r2SCAN+rVV10 run on W(110) (clean surface), tris(dimethylamino)silane adsorbed on a full inhibitor layer of butanethiol (bound by BuSH → C4H9S* + ½ H2; 6.1 per nm²), less one molecule per cell,, surface cell area 1.48 nm² (remark: not checked against measurements; the reference layer relaxed to a lower form) finished: molecular ΔE_ads (negative for binding) = -0.53 eV
optB88-vdW//r2SCAN+rVV10 run on (-111) facet of monoclinic HfO2 bearing 2.3 terminal and 6.9 bridging chlorine atoms per square nanometer, tetrakis(ethylmethylamido)hafnium adsorbed, surface cell area 1.31 nm² (remark: not checked against measurements; includes the strain of a crowded layer) finished: molecular ΔE_ads (negative for binding) = -1.05 eV
r2SCAN+rVV10 run on Cu(111) (clean surface), bis(ethylcyclopentadienyl)ruthenium adsorbed on a full inhibitor layer of butanoic acid (bound by nPrCOOH → C4H7O2* + ½ H2; 6.1 per nm²), less one molecule per cell,, surface cell area 1.48 nm² (remark: not checked against measurements; the inhibitors move aside, over an unknown barrier) finished: molecular ΔE_ads (negative for binding) = -0.64 eV
r2SCAN+rVV10 run on bare TiN(100), MoCl5 adsorbed on a full inhibitor layer of 1,2-ethanedithiol (bound by ethanedithiol → C2H5S2* + ½ H2; 3.4 per nm²), less one molecule per cell,, 1.78 nm² cell (remark: not checked against measurements; the reference layer relaxed to a lower form) finished: molecular ΔE_ads (negative for binding) = -4.04 eV
r2SCAN+rVV10 run on Ru(10-10) (clean surface), HfCl4 adsorbed on a full inhibitor layer of aniline (bound by aniline → C6H6N* + ½ H2; 3.3 per nm²), surface cell area 0.92 nm² (remark: not checked against measurements; r2SCAN+rVV10's magnetism here may be an artefact) finished: molecular ΔE_ads (negative for binding) = -0.84 eV
r2SCAN+rVV10 run on Pt(111) (clean surface), MoCl5 adsorbed on a full inhibitor layer of butanal (bound by butanal → C4H7O* + ½ H2; 5.4 per nm²), less one molecule per cell,, surface cell area 1.67 nm² (remark: not checked against measurements; it binds more strongly between the inhibitors; the adsorbed precursor is ionized, so this holds only at about one per cell; the reference layer relaxed to a lower form) finished: molecular ΔE_ads (negative for binding) = -1.18 eV
HSE06-D3(BJ)//r2SCAN+rVV10 run on methylated amorphous SiO2 as a model for SiOCH, with 2.8 Si–CH3 nm⁻² and 1.4 OH nm⁻², (1,3-cyclohexadiene)(methylcyclopentadienyl)iridium adsorbed, surface cell area 1.45 nm² (remark: not checked against measurements; one patch of a glass that a learned potential made; the slab may have a lower form) finished: molecular ΔE_ads (negative for binding) = -0.91 eV
rev-vdW-DF2//r2SCAN+rVV10 run on OH-terminated wz-CoO(0001), 5.7 bridge-bonded OH per nm², a model for cobalt's native oxide, bis(dimethylamino)dimethylsilane adsorbed, surface cell area 1.40 nm² (remark: not checked against measurements; includes a rearrangement of the surface; this method nearly closes the oxide's gap) finished: molecular ΔE_ads (negative for binding) = -0.71 eV
optB88-vdW//r2SCAN+rVV10 run on amorphous Al2O3 with 7.2 OH per nm², H2O adsorbed on a full inhibitor layer of butylphosphonic acid (bound by BuPO3H2 + OH* → PC4H10O3* + H2O; 5.4 per nm²), 1.11 nm² cell (remark: r2SCAN+rVV10 missed its lab check on layers' densities and losses; one patch of a glass that a learned potential made; the reference surface relaxed to a lower form; the slab has a lower form) finished: molecular ΔE_ads (negative for binding) = -0.37 eV
rev-vdW-DF2//r2SCAN+rVV10 run on bare Mo(110), MoCl5 adsorbed on a full inhibitor layer of phenylphosphonic acid (bound by PhPO3H2 → PC6H6O3* + ½ H2; 2.0 per nm²), less one molecule per cell,, 1.54 nm² cell (remark: not checked against measurements; its electronic state is in doubt) finished: molecular ΔE_ads (negative for binding) = -6.62 eV
optB88-vdW//r2SCAN+rVV10 run on OH-terminated wurtzite ZnO(0001) with a bridging hydroxyl density of 5.6 nm⁻², bis(ethylcyclopentadienyl)ruthenium adsorbed on a full inhibitor layer of aniline (bound by aniline + OH* → C6H6N* + H2O; 4.9 per nm²), surface cell area 1.44 nm² (remark: not checked against measurements; the polar slab has an unscreened field) finished: molecular ΔE_ads (negative for binding) = -0.98 eV